First-principles data

1. LiCa₂PaS₅ (Cmc2₁, #36): r2SCAN+rVV10 nearest neighbours (Li–S) 2.38 Å, nearest neighbours (Pa–S) 2.57 Å, nearest neighbours (Ca–S) 2.77 Å